First-principles data

Al on Ta's site in AlTaO4 (space group Pbcn) was studied in r²SCAN with HSE06 band edges (remark: further charges may be stable), where its 300 K emission peak width (FWHM) for capture of a CBM electron by the -1 charge state equals 0.74 eV.
C$_{16}$H$_{12}$CoN$_6$S$_2$ (201) (space group No. 15) (H-terminated, with S (out of C$_2$HNS), H (out of C$_2$HNS), C (out of CH), C$_2$H, H (out of CHN), half a plane of H$_2$N$_2$, CN (out of CHN), C, H (out of CH), C, H, C$_2$NS (out of C$_2$HNS), Co, C$_2$HN (out of C$_2$HNS) and C beneath) was studied in r²SCAN+rVV10, where its H surface-atom displacement along the outward normal, referenced to the slab center equals -0.06 Å.
Within r²SCAN with HSE06 band edges, a fluorine dopant on a selenium site in Mg$_3$SeS$_2$ (space group No. 71) (growth conditions giving the lowest defect formation energy) (remark: further charges may be stable) is found to have a defect formation energy of the +1 charge state for E$_F$ at the valence band edge of -1.25 eV.
BaSrTiSe$_4$ (10$\bar{1}$) (space group No. 11) (Sr-terminated, with Se beneath, from the bulk band edges) was studied in r²SCAN+rVV10, where its electron affinity (EA) equals 2.6 eV.
An yttrium dopant on a thorium site in ThNF (space group No. 166) was studied in HSE06, where its acceptor ionization energy (−/0) equals 0.04 eV and its (−/0) level's depth below the conduction band minimum equals 3.24 eV.
A gallium dopant on a hafnium site complexed with an yttrium dopant on a zirconium site in HfZrO$_4$ (space group No. 7) (ordered mixed crystal) was studied in HSE06 (remark: Ga_Hf–Y_Zr(-4) can rearrange into a lower defect; some electrons of Ga_Hf–Y_Zr(-4) may be the host's own; the host may rearrange around Ga_Hf–Y_Zr(-4); some electrons of Ga_Hf(-3) may be the host's own; the host may rearrange around Ga_Hf(-3)), where its complex binding energy for n-type limit, E$_F$ = E$_c$ (isolated defects minus complex) equals -0.39 eV.
Within r2SCAN, LaMg$_4$Pd (100) (space group No. 51) (Mg-terminated, with LaMgPd beneath) is found to have a workfunction of 3.4 eV.
Within DD-RSH-CAM, a vacancy on the cadmium sublattice in Cd$_2$SnGeP$_4$ (space group No. 82) (2c position, (x, y, z) = (0, 0.5, 0.25)) (remark: further charges may be stable) is found to have a (2−/2+) level relative to the valence band maximum of 0.52 eV and a (2−/2+) level's depth below the conduction band minimum of 0.91 eV.
Within DD-RSH-CAM, a lithium dopant on a beryllium site in orthorhombic BeSiN$_2$ (remark: further charges may be stable) is found to have an acceptor ionization energy (−/0) of 1.48 eV and a (−/0) level's depth below the conduction band minimum of 6.02 eV.
Within r²SCAN with HSE06 band edges, a vacancy on the yttrium sublattice in Y$_2$SiO$_5$ (space group No. 14) (on the 4e position, fractional coordinates 0.03, 0.13, 0.23) is found to have a (3−/2−) level relative to the valence band maximum of 2.17 eV and a (3−/2−) level's depth below the conduction band minimum of 4.35 eV.
A barium dopant on a rubidium site in Rb$_2$WO$_4$ (space group No. 12) (Wyckoff 4i, x = 0.01, y = 0, z = 0.24, growth conditions giving the defect its lowest formation energy) was studied in r²SCAN with HSE06 band edges (remark: further charges may be stable), where its defect formation energy of the +1 charge state for E$_F$ at the valence band edge equals -4.11 eV, its defect formation energy of the 0 charge state for E$_F$ at the valence band edge equals 0.36 eV and its defect formation energy of the -1 charge state for E$_F$ at the valence band edge equals 7.43 eV.
GdY$_{15}$O$_{24}$ (space group No. 5) was studied in r2SCAN, where its theoretical band gap E$_g$ equals 4.5 eV.